| Crystal | Case | Method | Remark | Result |
|---|---|---|---|---|
| reaction SiH4* + F* → SiH3* + HF* on Ir(211) precovered with 12.8 F per nm² | surface cell area 1.09 nm² | harmonic transition-state theory on rev-vdW-DF2 | this method missed its lab check on clean surfaces' barriers; the layer rearranges into a higher form than its reference, and a lower one may exist; an adsorbed state may be short-lived; a pose with a barely broken bond is lower; the products may have a lower form, or attract | log10 of the backward rate constant in s⁻¹ (300 °C, per site at unit coverages) -0.3 |
| reaction TaH2(NH2)Cp2* → TaH(NH2)Cp2* + H* on N-terminated ε-TaN(10-11) | - | harmonic transition-state theory on optB88-vdW//rev-vdW-DF2 | the same calculation in rev-vdW-DF2 missed its lab check on barriers; an adsorbate's ring lies on the surface, and has nearly left its metal; an H atom lies under the surface at this top, so a lower path may exist | log10 of the backward rate constant in s⁻¹ (300 °C, per site at unit coverages) 2.0 |
| elementary step HCOOH* → CHOH* + O* on CH2CHCH2-covered Rh(211) with 2.8 preadsorbed CH2CHCH2 per nm² | surface cell area 1.07 nm² | harmonic transition-state theory on optB88-vdW//rev-vdW-DF2 | the same calculation in rev-vdW-DF2 missed its lab check on clean surfaces' barriers; the layer rearranges into a higher form than its reference, and a lower one may exist; the barrier may be too high, as the path starts above the reactants' lowest state | log10 of the backward rate constant in s⁻¹ (300 °C, per site at unit coverages) 4.5 |
| CHC* → CH* + C* on Si/Ti-terminated Ti5Si3(0001) | - | harmonic transition-state theory on RPBE//rev-vdW-DF2 | the program warned about an electronic state; an adsorbed atom has sunk below the surface | log10 of the backward rate constant in s⁻¹ (300 °C, per site at unit coverages) -20.7 |
| reaction Mo(C6H6)2* → Mo(cyclo[CCHCHCHCHCH])(C6H6)* + H* on Mo(111) | - | harmonic transition-state theory on r2SCAN+rVV10//rev-vdW-DF2 | the same calculation in rev-vdW-DF2 missed its lab check on barriers; an adsorbate's ring lies on the surface, and has nearly left its metal | log10 of the backward rate constant in s⁻¹ (300 °C, per site at unit coverages) -29.0 |
| the reaction cyclo[C(CH3)(NCH3)N(CH3)Si]* → SiC(CH3)(NCH3)2* on Ni/Si-terminated NiSi(010) (axes b < a < c) | - | harmonic transition-state theory on rev-vdW-DF2 | this method missed its lab check on barriers; the surface itself rearranges; a pose that displaces a surface atom is lower; the barrier may be far too high, as the path may not begin at the reactant's lowest pose | log10 of the backward rate constant in s⁻¹ (300 °C) 8.5 |
| the reaction TiCp2* + H* → Ti(Cp)* + CpH* on Si/Ti-terminated C54-TiSi2(131) (axes a < b < c) | - | harmonic transition-state theory on rev-vdW-DF2 | this method missed its lab check on barriers; only an estimate, as no saddle converged | log10 of the backward rate constant in s⁻¹ (300 °C, per site at unit coverages) 2.4 |
| the reaction AlH(CH3)2* → AlH(CH3)* + CH3* on Al/Sc-terminated Al3Sc(111) precovered with 2.5 Me-amd per nm² | 2.03 nm² cell, Me-amd: N,N'-dimethylacetamidinate | harmonic transition-state theory on RPBE//rev-vdW-DF2 | the barrier may be too high, as the path starts above the reactants' lowest state; the surface itself rearranges; the layer rearranges into a higher form than its reference, and a lower one may exist | log10 of the backward rate constant in s⁻¹ (300 °C, per site at unit coverages) 6.9; log10 of the reaction probability per collision from the gas (300 °C, if the layer doesn't block it) -9.9 |
| HCOOH* → CHOH* + O* on Ru(0001) with 3.1 Me-amd per nm² | 1.59 nm² cell, Me-amd: N,N'-dimethylacetamidinate | harmonic transition-state theory on rev-vdW-DF2 | this method missed its lab check on clean surfaces' barriers; an adsorbed state may be short-lived | log10 of the backward rate constant in s⁻¹ (300 °C, per site at unit coverages) 0.7 |
| cleavage of Si2H6* to 2 SiH3* on Co/Si-terminated CoSi(100) at 3.4 CO nm⁻² precoverage | surface cell area 1.17 nm² | harmonic transition-state theory on RPBE//rev-vdW-DF2 | - | log10 of the backward rate constant in s⁻¹ (300 °C, per site at unit coverages) 5.2; log10 of the reaction probability per collision from the gas (300 °C, if the layer doesn't block it) -0.1 |
| reaction H2* + Cl* → HCl* + H* on Al-terminated Al3Ta(110) precovered with 8.6 Cl per nm² | surface cell area 1.4 nm² | harmonic transition-state theory on rev-vdW-DF2 | this method missed its lab check on clean surfaces' barriers; the surface itself rearranges; the layer rearranges into a lower form than its reference; the layer has a lower arrangement that the search missed; may include a further rebuilding of the surface | log10 of the backward rate constant in s⁻¹ (300 °C, per site at unit coverages) -2.3 |
| surface step Rh(CH2CHCH2)(CO)2(ads) → Rh(CH2CHCH2)(CO)(ads) + CO(ads) on Al/Rh-terminated RhAl(110) with a preadsorbed Al(CH3) coverage of 4.0 nm⁻² | surface cell area 1.01 nm² | harmonic transition-state theory on r2SCAN+rVV10//rev-vdW-DF2 | the same calculation in rev-vdW-DF2 missed its lab check on clean surfaces' barriers | log10 of the backward rate constant in s⁻¹ (300 °C, per site at unit coverages) 3.4; log10 of the reaction probability per collision from the gas (300 °C, if the layer doesn't block it) 0.0 |
| the reaction Si2H6* → SiH3SiH2* + H* on Si-terminated tetragonal MoSi2(112) precovered with 6.5 Br per nm² | 1.24 nm² cell | harmonic transition-state theory on optB88-vdW//rev-vdW-DF2 | the same calculation in rev-vdW-DF2 missed its lab check on clean surfaces' barriers; the surface itself rearranges; the layer rearranges into a higher form than its reference, and a lower one may exist; the layer has a lower arrangement that the search missed | log10 of the backward rate constant in s⁻¹ (300 °C, per site at unit coverages) 3.8 |
| *MoOCl4 + *SiI3 → *MoOCl3 + *SiClI3 on Si-terminated Mo5Si3(110) | - | harmonic transition-state theory on optB88-vdW//rev-vdW-DF2 | the same calculation in rev-vdW-DF2 missed its lab check on barriers; a bond is so stretched that an adsorbate may be little more than its pieces; a much lower path may exist; the path's real top is probably higher; only an estimate, as no saddle converged | log10 of the backward rate constant in s⁻¹ (300 °C, per site at unit coverages) -15.7 |
| dissociation of Mo(NH3)(PF3)4* into Mo(PF3)4* and NH3* on Mo/N-terminated β-Mo2N(001) | - | harmonic transition-state theory on optB88-vdW//rev-vdW-DF2 | the same calculation in rev-vdW-DF2 missed its lab check on barriers; the program warned about an electronic state; further bonds break past the saddle | log10 of the backward rate constant in s⁻¹ (300 °C, per site at unit coverages) -4.7 |
| the reaction SiH2I2* → SiH2I* + I* on Si-terminated NbSi2(10-12) precovered with 5.2 I per nm² | 1.53 nm² cell | harmonic transition-state theory on rev-vdW-DF2 | this method missed its lab check on clean surfaces' barriers; the surface itself rearranges; an adsorbed state may be short-lived; a lower path, on which other bonds change too, may exist | log10 of the backward rate constant in s⁻¹ (300 °C, per site at unit coverages) -4.1 |
| Al(CH3)2Cl2* → Al(CH3)Cl2* + CH3* on Al/Ru-terminated RuAl(110) | - | harmonic transition-state theory on optB88-vdW//rev-vdW-DF2 | the same calculation in rev-vdW-DF2 missed its lab check on barriers; further bonds break past the saddle | log10 of the backward rate constant in s⁻¹ (300 °C, per site at unit coverages) 7.6 |
| reaction Ni(CH2CHCH2)(Cp)* → Ni(cyclo[CCHCHCHCH])(CH2CHCH2)* + H* on Al/Ni-terminated NiAl(110) precovered with 0.6 Ni(Cp) per nm² | surface cell area 1.64 nm² | harmonic transition-state theory on r2SCAN+rVV10//rev-vdW-DF2 | the same calculation in rev-vdW-DF2 missed its lab check on clean surfaces' barriers; an adsorbate's ring lies on the surface, and has nearly left its metal; DFT didn't follow the whole path | log10 of the backward rate constant in s⁻¹ (300 °C, per site at unit coverages) -3.6 |
| reaction Rh(C2H4)2(Cp)* → Rh(cyclo[CCHCHCHCH])(C2H4)2* + H* on Si-terminated MnP-type RhSi(011) (axes b < a < c) | - | harmonic transition-state theory on r2SCAN+rVV10//rev-vdW-DF2 | the same calculation in rev-vdW-DF2 missed its lab check on barriers; an adsorbate's ring lies on the surface, and has nearly left its metal | log10 of the backward rate constant in s⁻¹ (300 °C, per site at unit coverages) -2.0 |
| the reaction W(CH3)6* → W(CH2)(CH3)5* + H* on W(110) | - | harmonic transition-state theory on RPBE//rev-vdW-DF2 | - | log10 of the backward rate constant in s⁻¹ (300 °C, per site at unit coverages) -7.2 |
| the reaction Si3H8* → SiH3SiH2* + SiH3* on Ni-terminated δ-Ni2Si(100) (axes b < a < c) precovered with 2.9 PF3 per nm² | 1.05 nm² cell | harmonic transition-state theory on rev-vdW-DF2 | this method missed its lab check on clean surfaces' barriers; the layer rearranges into a higher form than its reference, and a lower one may exist; the barrier may be too low, as DFT didn't follow the whole path | log10 of the backward rate constant in s⁻¹ (300 °C, per site at unit coverages) 0.0; log10 of the reaction probability per collision from the gas (300 °C, if the layer doesn't block it) 0.0 |
| SiI2(ads) → SiI(ads) + I(ads) on CoSi2(110) with mixed Co/Si termination | - | harmonic transition-state theory on optB88-vdW//rev-vdW-DF2 | the same calculation in rev-vdW-DF2 missed its lab check on barriers | log10 of the backward rate constant in s⁻¹ (300 °C, per site at unit coverages) 6.6; log10 of the reaction probability per collision from the gas (300 °C) 0.0 |
| SiH2I2* → SiHI2* + H* on Cl-precovered, Si-terminated NiSi2(111) (8.7 Cl/nm²) | surface cell area 1.15 nm² | harmonic transition-state theory on RPBE//rev-vdW-DF2 | the surface itself rearranges; an adsorbed state may be short-lived; the layer rearranges into a higher form than its reference, and a lower one may exist | log10 of the backward rate constant in s⁻¹ (300 °C, per site at unit coverages) 2.4 |
| the reaction HF* → F* + H* on Si-terminated Mo3Si(110) precovered with 17.7 F per nm² | 1.35 nm² cell | harmonic transition-state theory on RPBE//rev-vdW-DF2 | the surface itself rearranges; the layer rearranges into a higher form than its reference, and a lower one may exist; the barrier may be too high, as the path starts above the reactants' lowest state | log10 of the backward rate constant in s⁻¹ (300 °C, per site at unit coverages) -1.6 |
| reaction SiH3Cl* → SiH3* + Cl* on Ru/Si-terminated CsCl-type RuSi(110) precovered with 14.4 Si per nm² | surface cell area 0.97 nm² | harmonic transition-state theory on rev-vdW-DF2 | this method missed its lab check on clean surfaces' barriers; the surface itself rearranges | log10 of the backward rate constant in s⁻¹ (300 °C, per site at unit coverages) -0.1 |
| the reaction Al(CH3)3Cl* + NiCl* → Al(CH3)2Cl* + Ni(CH3)Cl* on Ni(111) | - | harmonic transition-state theory on r2SCAN+rVV10//rev-vdW-DF2 | the same calculation in rev-vdW-DF2 missed its lab check on barriers; a bond is so stretched that an adsorbate may be little more than its pieces; a pose with a barely broken bond is lower; the path may rise further; the path may not begin at the reactant's pose; only an estimate, as no saddle converged | log10 of the backward rate constant in s⁻¹ (300 °C, per site at unit coverages) 8.6 |
| Hf(NH3)I2(ads) → Hf(NH3)I(ads) + I(ads) on HfN(100) with mixed Hf/N termination | - | harmonic transition-state theory on rev-vdW-DF2 | this method missed its lab check on barriers; a lower minimum than the products' lies just after the saddle | log10 of the backward rate constant in s⁻¹ (300 °C, per site at unit coverages) 12.5 |
| AlH2(acac)* to AlH(acac)* + H* conversion on the (111) surface of platinum | acac: acetylacetonate | harmonic transition-state theory on r2SCAN+rVV10//rev-vdW-DF2 | the same calculation in rev-vdW-DF2 missed its lab check on barriers; a pose with a barely broken bond is lower; the saddle is mainly another motion than the bond's breaking | log10 of the backward rate constant in s⁻¹ (300 °C, per site at unit coverages) -14.4 |
| reaction Al(iPr-amd)(C2H5)2* → Al(iPr-amd)(C2H5)* + C2H5* on Al/Cu-terminated θ-CuAl2(101) | iPr-amd: N,N'-diisopropylacetamidinate | harmonic transition-state theory on RPBE//rev-vdW-DF2 | - | log10 of the backward rate constant in s⁻¹ (300 °C, per site at unit coverages) 0.7; log10 of the reaction probability per collision from the gas (300 °C) -21.5 |
| reaction H2O* + I* → HI* + OH* on Al-terminated Ni2Al3(10-11) | - | harmonic transition-state theory on RPBE//rev-vdW-DF2 | - | log10 of the backward rate constant in s⁻¹ (300 °C, per site at unit coverages) 11.6 |